DFT results

HfMn₃Rh₄ intermetallic (space group Im3̄m, no. 229) was studied in DFT-r2SCAN, where its magnetic moment equals 1.70 μB/atom.

lacunar spinel GeV₄S₈ was studied in r²SCAN+rVV10 (remark: the magnetic order is undecided), where its magnetic moment equals 0.00 μB/atom.

ordered Hg₀.₆Cd₀.₄Te (space group I4̄m2, no. 119) was studied in r²SCAN+rVV10, where its magnetic moment equals 0.00 μB/atom.

Sr6C (space group P-1) was studied in DFT-r2SCAN (remark: the magnetic order is undecided), where its magnetic moment equals 0.05 μB/atom.